Simulation summary

At the PBE+D2 level, MnCl2 (P-3m1) (remark: not the ground state) shows a magnetic moment of 1.67 Bohr magnetons per atom.
According to PBEsol, InCrBr3 (P2_1/c) has a magnetic moment of 0.80 Bohr magnetons per atom.
At the LDA level, RhCo (P-6m2) shows a magnetic moment of 0.97 Bohr magnetons per atom.
At the r²SCAN+rVV10 level, EuSiN2 (P3m1) shows a magnetic moment of 1.74 Bohr magnetons per atom.
According to PW91, Fe4SbP (P4mm) (in the Fe4AsP lattice) has a magnetic moment of 0.00 Bohr magnetons per atom.
At the PBEsol level, VNbO4 (I-4m2) (remark: doubtful) shows a magnetic moment of 0.30 Bohr magnetons per atom.
According to LAK, Ce2YScO6 (P3m1) has a magnetic moment of 0.20 Bohr magnetons per atom.
According to r²SCAN, RuCo11 (Pmm2) (-3% biaxial strain in the (001) plane, other dimensions held) has a magnetic moment of 1.61 Bohr magnetons per atom.
At the vdW-DF-cx level, GaVTe4 (P-6m2) (in the AlVTe4 lattice) shows a magnetic moment of 0.13 Bohr magnetons per atom.
According to r²SCAN, FePtPd2 (Fm-3m) (at p = 2 GPa) has a magnetic moment of 1.04 Bohr magnetons per atom.
At the optB88-vdW level, Mn6AuGaC2 (P4/mmm) shows a magnetic moment of 1.42 Bohr magnetons per atom.
According to LDA, NiAs-type CrAs (P6_3/mmc) has a magnetic moment of 1.12 Bohr magnetons per atom. Measurements on CrAs (zincblende, F-43m) find a saturation moment per atom of 1.5 μB (film, 300 K, epitaxial on GaAs(001), field in plane, SQUID magnetometry).
At the PBEsol level, CrS (P6_3/mmc) (remark: not the ground state) shows a magnetic moment of 1.17 Bohr magnetons per atom.
According to PBEsol, PdNi2 (Immm) (-2% (010) biaxial strain) has a magnetic moment of 0.55 Bohr magnetons per atom.
At the r²SCAN level, RuCo5 (P2/m) shows a magnetic moment of 1.70 Bohr magnetons per atom.
At the PBE+U level, Gd2Ru4In17 (I-42m) shows a magnetic moment of 0.00 Bohr magnetons per atom.